Simulation summary

r²SCAN+rVV10 predicts that ScB [R-3m] has a D_calc of 3.38 g/cm3, an energy above the convex hull of competing phases of 28 meV atom⁻¹, a cohesive energy of 5.92 eV atom⁻¹ and a DOS at E_F of 0.50 per eV per atom. r²SCAN+U gives monoclinic KMgO12Pb2V3Zn [#9] a computed band-gap energy of 2.7 eV. DFT-HSE06 gives monoclinic HfO6P2 [#4] a computed band-gap energy of 6.5 eV. an optimally tuned hybrid (PBE-based) predicts that InGaP2 [P3m1] has a tuned short-range Hartree–Fock exchange fraction of 21.1 % and a quadratic spread of the Wannier function used to tune the functional of 3.90 Å². DFT-r2SCAN gives hexagonal W2N (ditungsten nitride) [#194] a D_calc of 17.44 g/cm3, an energy above the convex hull of competing phases of 72 meV atom⁻¹, a cohesive energy of 7.16 eV atom⁻¹ and a DOS at E_F of 0.53 per eV per atom. When W2N (cubic, Fm-3m) is measured, the density is 17.8 g/cm³ (298 K). DFT-r2SCAN predicts that orthorhombic Nb2O7Tl2 [#46] has a V/N of 14 Å³/atom. r²SCAN+rVV10 predicts that InGaSe2 [R3m] has an incompressibility of 29 GPa. r²SCAN, with HSE06's ε∞ predicts that monoclinic Li5S5U [#12] has a highest zone-centre phonon wavenumber with the longitudinal-optical (LO) correction of 457 1/cm and a birefringence Δn at zero frequency of 1.41.